Computed values

According to r²SCAN+rVV10, the ligand transfer F* + SOCl2 → Cl* + SOFCl, which hands Cl to a top Zn atom (originally bonded to 5 F) on ZnF2(110) (1.65 nm² cell) has a Bader charge of the reacting Zn at the TS of 1.45 e, a Bader charge of the reacting F at the TS of -0.66 e, a Bader charge of the reacting S at the TS of 1.96 e and a Bader charge of the reacting Cl at the TS of -0.55 e. According to r²SCAN+rVV10, the reaction MeOH → OMe* + H* (dissociative adsorption) on adsorbate-free (10-10) surface of wurtzite-type ZnO (1.34 nm² cell) has a net Bader charge of the reacting Zn atom at the saddle point of 1.31 e and a net Bader charge of the reacting H atom at the saddle point of 0.62 e.